First-principles data

AM05 gives AgCoTi (I4mm) (at 7.5 GPa) an electronic DOS in a window of about ±0.2 eV centered on the Fermi energy of 0.630 states/eV per atom and a ⟨vF⟩ of 2.607 10⁵ m/s.
r²SCAN+SOC predicts that InCuSb (I4mm) has an electronic DOS in a window of about ±0.2 eV centered on the Fermi energy of 0.399 states/eV per atom.
BLYP gives Mg2Sc2Ti (I4/mmm) an electronic DOS in a window of about ±0.2 eV centered on the Fermi energy of 0.885 states/eV per atom.
Experiment gives PuSb (Fm-3m) an ordered moment of 0.63 μB (for Pu). HSE gives PuSb (P63/mmc) an electronic DOS in a window of about ±0.2 eV centered on the Fermi energy of 1.018 states/eV per atom, an electron spin polarization in an energy window around EF of 97.14 % and a maximum atom-resolved spin moment of 4.878 μB.
r²SCAN predicts that PtAuO2 (P2/m) (-3% uniaxial strain along [001], other dimensions held) has an electronic DOS in a window of about ±0.2 eV centered on the Fermi energy of 0.321 states/eV per atom, an E(ε) − E(0) of 8.220 meV/atom and a uniaxial normal stress (compression negative) of -5.946 GPa.
r²SCAN gives SmKS2 (R-3m) an electronic DOS in a window of about ±0.2 eV centered on the Fermi energy of 0.669 states/eV per atom, a ⟨vF⟩ of 0.563 10⁵ m/s, an electron spin polarization in an energy window around EF of 100 % and a maximum atom-resolved spin moment of 5.153 μB.
vdW-DF3-opt2 gives Nb4Cr (I4/m) (on the lattice of TaNb4) an electronic DOS in a window of about ±0.2 eV centered on the Fermi energy of 1.406 states/eV per atom.
HSE predicts that Na4SnP2 (R-3m) has an electronic DOS in a window of about ±0.2 eV centered on the Fermi energy of 0.299 states/eV per atom.